Calculated properties

ordered AgGa0.5Al0.5O2 (C2/m, monoclinic), external pressure of 20 GPa
functional: mBJ
remark: doubtful
hole mass (harmonic mean over directions): 1.290 m_e

Rb2AuCuO2 (rubidium gold copper oxide) (C2/m, monoclinic)
functional: PBE+U+D4
remark: doubtful
hole mass (harmonic mean over directions): 0.684 m_e